SrTiF$_{5}$ in C2/c, monoclinic, P = 3 GPa by r2SCANh -> net magnetic moment μ 0.14 μB per atom
rhombohedral LaFeO3 in R-3c, -3% uniaxial strain along [0001] by HSE -> net magnetic moment μ 1.00 μB per atom [observed: unstrained LaFeO3 (orthorhombic perovskite, Pnma): saturation moment per atom = 0.0088 μB (single crystal, in a saturating field, weak ferromagnetic moment of canted antiferromagnet)]
Mg2ScNbO6 in C2/m by GGA-PBEsol (remark: doubtful) -> electron effective mass m* 0.87 m_e
Ca$_{3}$MgCu$_{2}$ in P4/mmm, tetragonal, biaxially strained by -0.5% in the (100) plane by r²SCAN (remark: without LO-TO splitting) -> highest optical phonon frequency at Γ 211 1/cm
Sr$_{6}$SSe$_{3}$Te$_{2}$ in C2/m, monoclinic by GGA-PBEsol -> bulk modulus 42 GPa
Sr$_{2}$CuZn in Amm2, orthorhombic, keeping the Sr$_{2}$IrZn lattice by r²SCAN -> mean NN distance 2.833 Å, average nearest-neighbor distance at the 2-coordinate Cu site 2.493 Å
Fr$_{2}$AuCl$_{5}$ in P4/mmm, tetragonal by HSE (remark: doubtful: it relaxed to a cell whose proportions differ from the given one's by over 8%) -> C$_{33}$ 21.79 GPa, C$_{44}$ 0.94 GPa, VRH Poisson's ratio 0.347, longitudinal sound speed in the polycrystalline material 1.726 km s⁻¹, aggregate shear-wave velocity V$_{S}$ 0.835 km s⁻¹, elastic Debye temperature θ$_{D}$ 82.92 K
Sc2SnAs in R-3m by DFT-LDA -> E$_{form}$ -1.04 eV atom⁻¹
La$_{2}$ZnGa in P4/mmm, tetragonal by HSE -> DOS near E$_{F}$ (about ±0.2 eV) 0.738 states/eV per atom, mean Fermi velocity ⟨v$_{F}$⟩ 3.229 10⁵ m/s
Zr$_{4}$Pd$_{4}$Li$_{3}$Ag in Imm2, orthorhombic by r²SCAN -> density 7.313 g cm⁻³, mean NN distance 2.731 Å, lattice constant a 4.901 Å, b 9.809 Å, c 8.685 Å, mean nearest-neighbour (NN) distance of silver for a coordination number of 10 2.900 Å
MgVN2 in R-3m by BLYP -> DOS near E$_{F}$ (about ±0.2 eV) 0.672 states/eV per atom, mean Fermi velocity ⟨v$_{F}$⟩ 2.559 10⁵ m/s
SrAgPdGe$_{2}$ in I$\bar{4}$m2, tetragonal by GGA-PBEsol -> lowest optical phonon frequency at Γ (imaginary shown as negative) 50.25 1/cm, ρ$_{ph}$(300 K) in the ab plane 25.90 uOhm cm, c-axis electron-phonon resistivity at room temperature 13.53 uOhm cm, e-ph coupling constant 0.482, electron MFP at room temperature 6.797 nm